Calculated properties

1. a free-standing (101) film of 5 cation layers cut from tetragonal (P42/nmc) ZrO2, indexed on a 3.6 × 3.6 × 5.2 Å cell, with 4 H2O taken up on each face per 45 Å² cell: r²SCAN+rVV10 (remark: not checked against measurements) mean bond length of surface oxygen with 3 cation neighbours 2.09 Å, average Bader charge of surface O_3c -1.29 e, mean bond length of surface oxygen with 4 cation neighbours 2.25 Å, average Bader charge of surface O_4c -1.33 e, ⟨d_M–OH⟩ for 1-coordinate surface OH 2.13 Å, mean Bader charge q_B of surface OH ligands bound to 1 metal centre -0.71 e